Simulation summary

## Ta (space group P4₂/mnm, tetragonal), vacancy-trapped sulfur, lowest in energy of the symmetry-distinct Ta sites
r2SCAN+rVV10 on rescaled r2SCAN geometries results
remark: not checked against measurements; includes the vacancy's move to another kind of site
log10 of the vacancies per host atom needed to trap half of the S (100 °C): -45.0
log10 of the vacancies per host atom needed to trap half of the S (400 °C): -25.2
log10 of the vacancies per host atom needed to trap half of the S (800 °C): -16.0